Computed values

Task: estimate the transition-state theory on HSE06-D3(BJ)//r2SCAN+rVV10 result for SiCl4 adsorbed on SiOCH model surface of methylated a-SiO$_{2}$ (2.8 Si-CH$_{3}$/nm², 1.4 OH/nm²) (1.45 nm² supercell) (remark: not checked against measurements; one patch of a glass that a learned potential made; the slab may have a lower form).
Answer: Arrhenius activation energy of molecular desorption (250 °C) 0.50 eV, log10 of the rate constant of molecular desorption in s⁻¹ (150 °C) 9.8, log10 of the rate constant of molecular desorption in s⁻¹ (250 °C) 10.9, log10 of the rate constant of molecular desorption in s⁻¹ (350 °C) 11.7 and log10 of the rate constant of molecular desorption in s⁻¹ (450 °C) 12.2